compound  case  functional  remark  result
a-Ga-Zn-O (cation ratio Ga:Zn = 2:1)  Ga atom (neighbours O at 1.83, 1.88 and 1.90 Å; nearest metal Ga at 2.72 Å; 1.77 Å from the defect) with the most spin in its sphere at an O vacancy holding one H (charge 0; as H on metal; the missing O was bonded to 2 Ga and 2 Zn; nearest metals Ga at 1.8 Å, Ga at 2.0 Å, Zn at 2.1 Å, Zn at 2.7 Å and Zn at 2.8 Å)  LAK on r2SCAN geometries  not checked against measurements; a learned potential made the glass; the isotropic part lacks core polarization; this form is never the stable one in HSE06  a_iso for ⁶⁹Ga 3080 MHz; smallest-magnitude ⁶⁹Ga A-tensor principal value 2998 MHz; intermediate-magnitude ⁶⁹Ga A-tensor principal component 3000 MHz; largest-magnitude principal value of the ⁶⁹Ga hyperfine tensor 3241 MHz
a-In-Ga-O (cation ratio In:Ga = 1:1)  metal with the most spin at an O vacancy (charge +1)  LAK on r2SCAN geometries  not checked against measurements; a learned potential made the glass; the isotropic part lacks core polarization; such forms are almost never the stable ones; some sites may ionize in a larger cell; some sites aren't minima in HSE06  average isotropic hyperfine coupling of gallium-69 over 15 sites where that is Ga 1774 MHz; lowest isotropic hyperfine coupling of gallium-69 over 15 sites where that is Ga 723 MHz; highest isotropic hyperfine constant a_iso for ⁶⁹Ga of 15 sites where that is Ga 3628 MHz; 1σ spread of ⁶⁹Ga A_iso over 15 sites where that metal is Ga 804 MHz; isotropic ⁶⁹Ga hyperfine coupling (mean over the 12 sites where it's bonded to 3 O) 1868 MHz
a-Ga-Zn-O (cation ratio Ga:Zn = 1:5)  Ga atom (neighbours O at 1.82, 1.83, 1.87 and 1.90 Å; nearest metal Zn at 2.83 Å; 4.61 Å from the defect) at an O vacancy holding one H (charge 0; as H on metal; the missing O was bonded to 4 Zn; nearest metals Zn at 1.9 Å, Zn at 1.9 Å, Zn at 2.2 Å, Zn at 2.7 Å and Zn at 2.9 Å)  LAK on r2SCAN geometries  not checked against measurements; a learned potential made the glass; it may ionize in a larger cell; the isotropic part lacks core polarization; this form is never the stable one in HSE06  a_iso for ⁶⁹Ga 47.9 MHz; smallest-magnitude ⁶⁹Ga A-tensor principal value 46.5 MHz; intermediate-magnitude ⁶⁹Ga A-tensor principal component 46.6 MHz; largest-magnitude principal value of the ⁶⁹Ga hyperfine tensor 50.7 MHz
amorphous In-Ga-Zn-O (In:Ga:Zn = 3:1:1)  Ga atom (neighbours O at 1.84, 1.90 and 1.91 Å; nearest metal In at 3.03 Å; 1.87 Å from the defect) with the most spin in its sphere at an O vacancy with one H 2.2 Å away (charge 0; as H on metal; the missing O was bonded to 2 In and 1 Ga; the metals nearest to the vacant site are In at 1.7 Å, Ga at 1.9 Å, In at 2.9 Å, Zn at 3.2 Å and In at 3.4 Å)  LAK on r2SCAN geometries  not checked against measurements; a learned potential made the glass; it may ionize in a larger cell; the isotropic part lacks core polarization; this form is never the stable one in HSE06  a_iso for ⁶⁹Ga 1203 MHz; smallest-magnitude ⁶⁹Ga A-tensor principal value 1152 MHz; intermediate-magnitude ⁶⁹Ga A-tensor principal component 1154 MHz; largest-magnitude principal value of the ⁶⁹Ga hyperfine tensor 1304 MHz
a-Ga-Zn-O (cation ratio Ga:Zn = 5:1)  Ga atom (neighbours O at 1.83, 1.83, 1.86 and 1.88 Å; nearest metal Ga at 3.14 Å; 4.22 Å from the defect) at an O vacancy (charge +1; the missing O was bonded to 3 Ga; nearest metals Ga at 1.9 Å, Ga at 2.1 Å, Ga at 2.9 Å, Ga at 3.0 Å and Zn at 3.5 Å)  LAK on r2SCAN geometries  not checked against measurements; a learned potential made the glass; the isotropic part lacks core polarization; this form is never the stable one in HSE06  a_iso for ⁶⁹Ga 47.0 MHz; smallest-magnitude ⁶⁹Ga A-tensor principal value 44.8 MHz; intermediate-magnitude ⁶⁹Ga A-tensor principal component 45.0 MHz; largest-magnitude principal value of the ⁶⁹Ga hyperfine tensor 51.2 MHz
a-In-Ga-O (cation ratio In:Ga = 1:2)  Ga atom (neighbours O at 1.86, 1.91 and 1.96 Å; nearest metal In at 3.08 Å; 1.82 Å from the defect) with the most spin in its sphere at an O vacancy with one H 3.7 Å away (charge 0; as H on metal; the missing O was bonded to 3 Ga; the metals nearest to the vacant site are Ga at 1.8 Å, Ga at 1.9 Å, In at 2.7 Å, Ga at 2.9 Å and Ga at 3.8 Å)  HSE06 on r2SCAN geometries  not checked against measurements; a learned potential made the glass; this method's Ga and In couplings were 30 to 70% too small in two measured radicals; the isotropic part lacks core polarization; this form is never the stable one in HSE06  a_iso for ⁶⁹Ga 2678 MHz; smallest-magnitude ⁶⁹Ga A-tensor principal value 2612 MHz; intermediate-magnitude ⁶⁹Ga A-tensor principal component 2613 MHz; largest-magnitude principal value of the ⁶⁹Ga hyperfine tensor 2810 MHz